LDA gives a (100) slab of Ir1 O4 Ti1 (film thickness ca. 10 Å, Miller indices {110} in the underlying tetragonal lattice, Se substitution at the outermost O positions) a ⟨dNN⟩ of 2.001 angstrom, a thickness t measured between outermost atomic centres of 10.38 angstrom and a substituent–host nearest-neighbor distance in the film of 2.571 angstrom.
PBE+D3(BJ) gives monoclinic Se4 Sn1 Ta1 (P2/m, No. 10) (remark: doubtful: the cell's symmetry or starting geometry may have kept it from a lower structure) a ⟨dNN⟩ of 2.620 angstrom.
PBE gives hexagonal ordered Ta₀.₅Nb₀.₅P(112̄0) surface (P6̄m2, No. 187) (t_film = 6.6 Å) a ⟨dNN⟩ of 2.483 angstrom, a separation of the film's two opposite outermost atomic planes of 5.097 angstrom and a min. internuclear distance of 2.460 angstrom.
r²SCAN gives chalcopyrite cadmium tin arsenide(110) surface (t_film = 8.7 Å) a ⟨dNN⟩ of 2.603 angstrom, a separation of the film's two opposite outermost atomic planes of 7.361 angstrom and a min. internuclear distance of 2.527 angstrom.
r²SCAN gives monoclinic Al2 As5 B3(100) surface (C2, No. 5) (t_film = 8.2 Å) a ⟨dNN⟩ of 2.178 angstrom, a separation of the film's two opposite outermost atomic planes of 7.719 angstrom and a min. internuclear distance of 2.018 angstrom.
LDA predicts that orthorhombic ordered W₀.₅Mo₀.₅N(100) surface (Pnnm, No. 58) (t_film = 7.3 Å) has a ⟨dNN⟩ of 2.087 angstrom, a separation of the film's two opposite outermost atomic planes of 6.158 angstrom and a min. internuclear distance of 2.059 angstrom.
PBEsol gives the (101) surface of Ta2Si (I4/mcm) (9.7 Å film) a ⟨dNN⟩ of 2.565 angstrom, a separation of the film's two opposite outermost atomic planes of 8.166 angstrom and a min. internuclear distance of 2.511 angstrom.
LDA predicts that tetragonal La1 Mg1 Si1(110) surface (I4₁md, No. 109) (t_film = 4.6 Å) has a ⟨dNN⟩ of 2.697 angstrom, a separation of the film's two opposite outermost atomic planes of 2.859 angstrom and a min. internuclear distance of 2.565 angstrom.
PBEsol predicts that orthorhombic ordered Hf₀.₅Ti₀.₅O₂(010) surface (P2₁2₁2, No. 18) (t_film = 5.1 Å) has a ⟨dNN⟩ of 1.856 angstrom, a separation of the film's two opposite outermost atomic planes of 4.078 angstrom and a min. internuclear distance of 1.794 angstrom.
PBEsol gives orthorhombic In1 Ni2 Sb1(100) surface (Pmn2₁, No. 31) (t_film = 3.8 Å) a ⟨dNN⟩ of 2.490 angstrom, a separation of the film's two opposite outermost atomic planes of 3.296 angstrom and a min. internuclear distance of 2.475 angstrom.
PBEsol predicts that the (110) surface of MnZn (Pm-3m) (10.4 Å film) has a ⟨dNN⟩ of 2.543 angstrom, a separation of the film's two opposite outermost atomic planes of 8.575 angstrom and a min. internuclear distance of 2.531 angstrom.
PBEsol predicts that monoclinic Ge3 Sn4(001) surface (C2/m, No. 12) (t_film = 12.1 Å) has a ⟨dNN⟩ of 2.809 angstrom, a separation of the film's two opposite outermost atomic planes of 10.06 angstrom and a min. internuclear distance of 2.699 angstrom.